| Compound | System | Method | Remark | Result |
|---|---|---|---|---|
| amorphous Si$_{3}$N$_{4}$ film surface with NH$_{2}$ and NH site densities of 4.3 and 4.3 nm⁻², respectively | (dimethylamino)dimethyl(3,3,3-trifluoropropyl)silane adsorbed, 1.16 nm² of surface per supercell | r2SCAN+rVV10 | one patch of a glass that a learned potential made; the slab has a lower form | minimum interatomic distance between N of the adsorbed molecule and H of the substrate surface 2.18 Å; minimum interatomic distance between F of the adsorbed molecule and H of the substrate surface 2.12 Å; net charge of the adsorbed molecule by Bader charge analysis -0.03 e |
| amorphous SiO$_{2}$ surface bearing 4.1 OH groups per nm² | NH3 adsorbed on a full inhibitor layer of acetic acid (bound by AcOH + OH* → C2H3O2* + H2O; 3.4 per nm²), 1.45 nm² of surface per supercell | r2SCAN+rVV10 | one patch of a glass that a learned potential made; the slab has a lower form | minimum interatomic distance between N of the adsorbed molecule and H of the substrate surface 1.63 Å; minimum interatomic distance between H of the adsorbed molecule and O of the substrate surface 2.08 Å; net charge of the adsorbed molecule by Bader charge analysis 0.07 e |